Simulation summary

Compound & Symmetry & System & Functional & Remark & Result \\
\hline
cadmium silicon arsenide(112̄0) surface & R3m, #160 & 4.1 Å thick layer & DFT-PBEsol & - & surface energy 0.29 J/m2 \\
Al₆MoTi(010) surface & C2/m, #12 & 9.5 Å thick layer & DFT-PBE & - & work function 4.35 eV \\
MnP & Pnma & (100) surface, 10.4 Å film & DFT-PBE & doubtful: it includes the strain energy of another functional's geometry & surface energy 2.62 J/m2 \\
MoW(001) surface & Imma, #74 & 17.8 Å thick layer & DFT-PBE & - & density of states within about 0.2 eV of the Fermi level 0.631 states/eV per atom \\